First-principles data

Q: What does r2SCAN+rVV10 give for C16H6O10Ti2 (I4_122)?
A: The mean Bader basin volume (Ti) is 7.0 Å³, the mean Bader basin volume (H) is 6.3 Å³, the mean Bader basin volume (C) is 9.4 Å³ and the mean Bader basin volume (O) is 15.9 Å³.

Q: What does r2SCAN+rVV10 give for Cs2Sc2TeSe3 (P3m1)?
A: The mean Bader basin volume (Cs) is 35.3 Å³, the mean Bader basin volume (Sc) is 11.3 Å³, the mean Bader basin volume (Te) is 41.7 Å³ and the mean Bader basin volume (Se) is 35.5 Å³.